[r²SCAN on r²SCAN+rVV10 geometries] bare (001) surface of monoclinic HfO2, C atom (in C2H5O; bonded to 2 H, O and C) of reacted EtOH (split into C2H5O (on Hf) and H (on O)), areal coverage of 0.95 per square nanometer (remark: the surface is metastable, as it has a lower form; other products may be lower): C Bader charge (ground state) = 0.47 e, C Bader charge (core-hole state, incl. hole charge) = -0.59 e, number of electrons gained by the adsorbate on core-hole formation from Bader analysis, which overestimates the charge transfer = 0.18